zinc-blende MnSe
functional: PBE
total magnetic moment per atom: 0.0 Bohr magnetons per atom

Pt5Al3 in P6_3/mcm, hexagonal
functional: a learned potential, which relaxed it where DFT didn't
MLIP-relaxed volume: 14.61 Å³/atom
formation energy ΔEf predicted by a machine-learned interatomic potential (MLIP) for its own relaxed structure: -0.757 eV/atom
MLIP hull distance at the MLIP-optimized geometry: 166 meV per atom